Simulation summary

Q: What does a calculation of effective masses (r2SCAN on HSE06's structure, without spin-orbit coupling) give for NaGaO2 (R-3m)?
A: The hole effective mass in the lightest direction is 1.08 m_e, the maximum eigenvalue of the hole effective-mass tensor is 32.5 m_e, the energy separation between the highest and second-highest valence bands at the VBM k-point is 0.49 eV, the closest approach in energy of the next band to the lowest conduction band in the vicinity of the CBM is 3.78 eV and the minimum splitting between the top two valence bands near the VBM is 0.08 eV.

Task: estimate the a calculation of effective masses (r2SCAN on HSE06's structure, without spin-orbit coupling) result for rhombohedral KInO2 (R-3m).
Answer: hole effective mass in the lightest direction 1.61 m_e, maximum eigenvalue of the hole effective-mass tensor 5.84 m_e, energy separation between the highest and second-highest valence bands at the VBM k-point 0.15 eV, closest approach in energy of the next band to the lowest conduction band in the vicinity of the CBM 3.66 eV and minimum splitting between the top two valence bands near the VBM 0.00 eV